hybrid DFT (HSE06) predicts that the (F_i + S_O) complex in monoclinic hafnia (charge 0, spin 1/2, on the O site with 3 Hf at a mean 2.08 Å, about C1 symmetry, nucleus: S with 3 O at 2.24 to 2.53 Å, 4 Hf at 2.45 to 2.64 Å and 1 F at 2.54 Å, part of the defect and with the most spin) (remark: this charge is never the stable one; the isotropic part lacks core polarization) has a principal ³³S hyperfine value (smallest in size) of -33.0 MHz, a principal ³³S hyperfine value (middle in size) of -33.6 MHz and a principal ³³S hyperfine value (largest in size) of 144 MHz.